Relaxed structures from a DFT study of an ordered monolayer of the phosphonic acid C11H25O4P (R-PO(OH)2 → RPO3H* + H*, R = 11-hydroxyundecyl, H* on a surface anion) on bare rutile TiO2(110)

They can include metastable forms, forms that only their symmetry keeps from distorting, and reference structures, such as a clean host or a free molecule. Many lattices were held, and may come from another functional. Learned potentials proposed many of the starting structures, and made any amorphous part.

A slab (11 C, 29 H, 30 O, 1 P and 12 Ti atoms), relaxed in rev-vdW-DF2 with the first 18 atoms held:
83
Lattice="4.7614 3.4867 0 -3.8299 5.23 0 0 0 48" pbc="T T F"
H -3.136 5.734 1
H -0.756 7.477 1
H -0.01 4.998 1.433
H 2.371 6.741 1.433
O -1.346 6.812 1.391
O 1.035 8.555 1.391
O -1.915 2.615 2.001
O 0.466 4.358 2.001
Ti 0 0 3.27
Ti 2.381 1.743 3.27
O 0.441 1.895 3.27
Ti -0.725 3.487 3.27
O 2.821 3.639 3.27
O -1.89 5.078 3.27
Ti 1.656 5.23 3.27
O 0.491 6.821 3.27
O -1.915 2.615 4.538
O 0.466 4.358 4.538
O -3.81 5.234 5.318
O -1.444 6.971 5.315
Ti 0.475 4.365 6.527
O 0.921 6.255 6.531
Ti -0.243 7.841 6.545
O 0.047 2.471 6.577
O 2.403 4.196 6.554
O -1.467 4.506 6.561
Ti -2.613 6.107 6.566
Ti -1.906 2.607 6.669
O 4.744 3.498 7.872
O -1.398 6.94 7.888
O 0.473 4.438 8.531
O 2.823 6.099 8.551
O 0.468 1.952 9.74
Ti -0.02 0.068 9.781
Ti -0.677 3.566 9.769
Ti 2.392 1.78 9.862
O 2.795 3.644 9.898
O -1.948 5.039 9.861
Ti 1.569 5.243 9.954
O 0.53 6.881 9.962
O 0.426 4.363 11.044
O -1.827 2.574 11.237
H -1.275 1.855 11.655
O -0.065 0.462 11.841
O -1.574 6.769 11.827
H -1.993 3.81 12.405
P -2.589 5.935 12.64
O -2.006 4.541 13.105
H 0.499 3.485 13.172
H 2.131 3.342 13.807
C 1.074 3.111 14.035
C 0.915 1.59 14.173
H 0.282 5.748 14.319
H -0.108 1.319 14.488
H 1.601 1.186 14.938
H 1.882 5.599 15.05
C 0.811 5.36 15.211
C 0.624 3.846 15.295
H -0.446 3.625 15.476
H 3.739 2.761 15.562
H 1.172 3.455 16.175
H 1.529 7.843 16.251
C 0.466 7.589 16.432
C 0.315 6.07 16.471
H -0.752 5.814 16.635
H 3.454 4.975 16.799
H 0.848 5.673 17.355
H 0.305 1.316 17.489
C -0.764 1.079 17.673
C 3.814 3.049 17.71
H 2.743 2.817 17.873
H -1.65 3.672 17.928
H -0.026 3.587 18.632
H 0.512 7.852 18.584
C -1.084 3.323 18.815
C -1.232 1.805 18.936
H 2.47 5.036 19.133
H -1.977 5.788 19.134
H -0.659 1.44 19.809
O -1.437 5.508 19.898
C -1.574 4.083 20.04
H -2.626 3.813 20.265
H -0.971 3.823 20.925

A slab (11 C, 29 H, 30 O, 1 P and 12 Ti atoms), relaxed in rev-vdW-DF2 with the first 18 atoms held:
83
Lattice="-6.2106 3.4867 0 -4.7614 -3.4867 0 0 0 48" pbc="T T F"
H -10.278 0.504 1
H -7.898 2.247 1
H -7.152 -0.232 1.433
H -4.771 1.511 1.433
O -8.488 1.582 1.391
O -6.107 3.325 1.391
O -6.676 -0.872 2.001
O -4.296 0.872 2.001
Ti -2.381 -1.743 3.27
O -4.321 -1.591 3.27
O -9.032 -0.152 3.27
Ti -5.486 0 3.27
Ti 0 0 3.27
O -1.94 0.152 3.27
O -6.651 1.591 3.27
Ti -3.105 1.743 3.27
O -6.676 -0.872 4.538
O -4.296 0.872 4.538
O -10.956 0.001 5.314
O -8.577 1.742 5.312
O -8.61 -0.728 6.54
Ti -4.284 0.871 6.539
O -6.213 1.024 6.541
Ti -7.39 2.615 6.545
O -4.723 -1.026 6.562
Ti -6.656 -0.867 6.637
O -2.343 0.718 6.563
Ti -9.747 0.872 6.566
O -8.56 1.721 7.878
O -6.196 3.475 7.874
O -6.697 -0.819 8.541
O -4.293 0.893 8.534
Ti -4.796 -3.427 9.781
Ti -7.903 -1.703 9.779
O -4.315 -1.55 9.757
Ti -2.372 -1.718 9.874
O -9.035 -0.148 9.878
Ti -5.412 0.089 9.934
O -1.945 0.161 9.852
O -6.654 1.612 9.939
O -4.271 0.924 11.082
O -6.598 -0.959 11.161
H -6.135 -1.68 11.657
O -4.793 -3.142 11.822
O -2.575 -1.856 11.871
H -4.258 2.075 12.347
P -9.723 0.668 12.633
O -9.006 -0.681 13.044
H -5.091 -0.5 13.213
C -3.997 -2.118 14.21
C -4.547 -0.684 14.156
H -3.709 0.036 14.158
H -6.535 1.244 14.405
H -4.769 -2.814 14.584
H -3.139 -2.2 14.897
H -6.346 -1.124 15.259
C -5.496 -0.416 15.326
C -6.04 1.01 15.369
H -5.199 1.725 15.456
H -1.778 -0.522 15.667
H -4.985 -0.646 16.282
H -7.879 0.53 16.402
C -7.023 1.224 16.521
C -1.323 -0.827 16.631
H -0.467 -0.144 16.79
H -3.278 1.123 16.869
H -6.539 0.935 17.475
H -3.203 -1.284 17.607
C -2.336 -0.609 17.754
C -2.817 0.838 17.835
H -6.702 -1.988 17.971
H -9.583 -0.757 17.961
H -1.874 -0.888 18.721
C -9.12 -0.962 18.943
H -4.664 0.383 18.873
H -8.28 -0.249 19.049
C -3.818 1.093 18.963
O -4.589 -2.899 19.879
H -3.9 -2.208 19.867
H -3.333 0.885 19.935
H -6.206 2.055 19.972
C -5.392 2.797 20.028
H -4.933 2.707 21.032
